vdW-DF3-opt1 run on NbIr [P4/mmm] finished: minimum optical phonon frequency ω_min at the Γ point (imaginary modes negative) = 146.4 cm^-1
HSE06 run on Cd₃PbSe₄ [Pmmm, orthorhombic] finished: minimum optical phonon frequency ω_min at the Γ point (imaginary modes negative) = -38.51 cm^-1
r2SCAN run on Hf2Co [I4/mcm] finished: calculated density = 12.94 g cm⁻³, average distance from each atom to its closest neighbor = 2.676 angstrom, unit-cell edge length a = 6.222 angstrom, c lattice constant = 5.515 angstrom, average distance from the Hf site to its 15 nearest neighbors = 3.131 angstrom
r2SCAN run on Y₃GaAlSb₅ [R3m, rhombohedral] (remark: without LO-TO splitting) finished: highest-frequency Γ mode without LO–TO splitting = 301 cm^-1
PET-OMAD-S (machine-learned potential) run on Rb₂ScGaBr₆ [R3̄, rhombohedral] finished: ΔHf = -1.6 eV per atom
r2SCAN run on La₂Co₂RhNi [C2/m, monoclinic] (remark: doubtful: it relaxed to a cell whose proportions differ from the given one's by over 8%) finished: ΔHf = -0.2 eV per atom
r2SCAN+SOC run on Ta₂Pt₂In [I4/mmm, tetragonal] finished: density of states within about 0.2 eV of the Fermi energy = 0.358 states/eV per atom
r2SCAN run on CdGeAsSb [Cc], +1% biaxial strain in the (100) plane finished: minimum optical phonon frequency ω_min at the Γ point (imaginary modes negative) = 41.92 cm^-1